Computed values

PBEsol+DMFT run on A15 V3Au (Pm-3n), [110] axis strained uniaxially by -1% finished: calculated E_gap = 0.0 eV [observed: unstrained V3Au (A15, Pm-3n): band gap = 0 eV (a metal, no gap)]
DFT (LDA) run on RuFe3Al4 (P4/mmm) (remark: doubtful: it includes the strain energy of another functional's geometry) finished: formation energy per atom = -0.5 eV per atom
DFT (r2SCAN) run on Cd2HfZrN4 (Cmmm) finished: mass density = 9.175 g/cc, mean distance to the closest neighbouring atom = 2.301 angstrom
PBEsol+SOC run on Ni7Cu2 (P-62m) finished: calculated E_gap = 0.0 eV
LDA (VWN) run on BaLa2Nb2O9 (I4/mmm) finished: calculated E_gap = 1.5 eV
DFT (PBEsol) run on CaAu4P2 (R-3m) finished: formation energy per atom = -0.3 eV per atom
DFT (PBEsol) run on La4Zn3 (R-3) finished: density of states N(E) averaged over approximately E_F ± 0.4 eV = 1.103 states/eV per atom, arithmetic mean of the Voigt and Reuss shear moduli = 16.09 GPa, Hill-averaged Young's modulus = 43.26 GPa, elastic stiffness coefficient c11 = 71.90 GPa, elastic stiffness coefficient c12 = 34.81 GPa, elastic stiffness coefficient c13 = 31.23 GPa
PBEsol+D3 run on AlGeTe3 (P-31m) finished: calculated min. direct gap = 1.110 eV